DFT results

crystal & system & functional & remark & σ$_{peak}$ (O K-edge absorption, 1st of 5 peaks) [Mb] & σ$_{peak}$ (O K-edge, 2nd of 5 peaks) [Mb] & σ$_{peak}$ (O K-edge XAS, peak 3 of 5) [Mb] & O K-edge absorption cross section at the 4th of 5 peaks [Mb] & O K-edge absorption cross section at the 5th of 5 peaks [Mb] \\
\hline
amorphous InGaZnO4 (cooled at 3 K/ps) & O atom (neighbours In at 2.03 Å (which has 5 O), In at 2.13 Å (5 O), In at 2.20 Å (6 O); 2.76 Å from the defect) at an O vacancy (charge +2; the missing O was bonded to 1 In and 1 Ga; nearest metals In at 2.3 Å, Zn at 2.9 Å, Ga at 3.1 Å, In at 3.2 Å and In at 3.3 Å), 1 eV broadening, energy scale calibrated to ZnO's measured peak & r2SCAN with a full core hole & not checked against measurements; a learned potential made the glass; includes a lasting rearrangement of the glass & 0.37 & 0.87 & 0.69 & 0.73 & 0.41 \\